Simulation summary

bare W(110), reaction Ta(NMe2)5 → Ta(NMe2)4* + NMe2* (Ta(NMe2)5 = pentakis(dimethylamido)tantalum) at a full inhibitor layer of (dimethylamino)trimethylsilane (bound by SiMe3(NMe2) → SiC5H14N* + ½ H2; 2.0 per nm²), less one molecule per cell,, 1.48 nm² cell by r2SCAN+rVV10 => partial charge of the reacting W atom at the transition state from Bader analysis 0.33 e, partial charge of the reacting Ta atom at the transition state from Bader analysis 2.54 e, partial charge of the reacting N atom at the transition state from Bader analysis -1.17 e